Simulation summary

## the reaction NH3* + F* → NH2* + HF* on Mo(321) precovered with 10.8 F per nm², 1.11 nm² cell
RPBE//rev-vdW-DF2 results
remark: not checked against measurements
surface reaction energy ΔE, each adsorbate in its own cell: 0.46 eV

## Ir(CH<sub>2</sub>CHCH<sub>2</sub>)* → Ir(CH<sub>2</sub>CHCH)* + H* on Si-terminated IrSi(011) (b < a < c) with 2.5 Cl nm⁻² preadsorbed, in-plane cell area 1.57 nm²
rev-vdW-DF2 results
remark: this method puts whole depositions too far uphill
surface reaction energy ΔE, each adsorbate in its own cell: 0.57 eV

## amorphous GeSe, reaction Ge-Ge + H2S → Ge-SH + H-Ge of one molecule with one Ge-Ge bond, at one 2.72 Å bond picked as typical, with the attacked Ge bonded to 2 Se and 1 Ge, and the leaving Ge to 2 Se and 2 Ge at angles of 114°, 115° and 127° to the bond
r²SCAN+rVV10 results
remark: this method missed its lab check on reaction energies; a learned potential made the glass; other bonds change too; includes a lasting rearrangement of the glass
energy change on reaction, starting from the free gas and the gas-free glass (negative when favoured): 0.57 eV

## 4H-polytype SiC(0001) otherwise covered by H, reaction GeH4(g) → GeH3* + H* (dissociative adsorption) at two neighbouring top atoms (bare Si and bare Si), A = 0.98 nm² per surface cell
ωB97M-V//r²SCAN+rVV10 results
remark: not checked against measurements; its electronic state is in doubt
reaction energy relative to the separated reactants, product at the best site found: -3.66 eV

## reaction Mo(CH3C(CH2)(CH3)N)((CH3)3CN)* → Mo((CH3)3CN)* + CH3C(CH2)(CH3)N* on Mo/Si-terminated tetragonal MoSi2(110)
RPBE//rev-vdW-DF2 results
remark: this method puts whole depositions too far uphill
surface reaction energy ΔE, each adsorbate in its own cell: 0.82 eV

## reaction SiCl<sub>3</sub>OH* → SiCl<sub>3</sub>* + OH* on Si-terminated tetragonal WSi<sub>2</sub>(112) precovered with 12.9 O per nm², in-plane cell area 1.24 nm²
rev-vdW-DF2 results
remark: not checked against measurements; the surface itself rearranges; it may split as it lands; the layer rearranges into a higher form than its reference, and a lower one may exist; may include a further rebuilding of the surface
surface reaction energy ΔE, each adsorbate in its own cell: -0.12 eV

## InGaZnO<sub>4</sub> in non-crystalline form, reaction Ga-O + H2O → Ga-OH + H-O of one molecule with one Ga-O bond, attack on Ga with 5 O ligands, at one bond of length 1.91 Å selected for a low TS, leaving O attached to 2 Ga and 1 In at 104° and 105° relative to the bond
r²SCAN+rVV10 results
remark: this method missed its lab check on reaction energies; a learned potential made the glass; other bonds change too; the search is unsure in glasses with a metal
energy change on reaction, starting from the free gas and the gas-free glass (negative when favoured): -0.67 eV

## dissociation of adsorbed Cp into adsorbed cyclo[CCHCHCHCH] and an adsorbed H atom on Cu(111)
r²SCAN+rVV10//rev-vdW-DF2 results
remark: not checked against measurements
surface reaction energy ΔE, each adsorbate in its own cell: 1.08 eV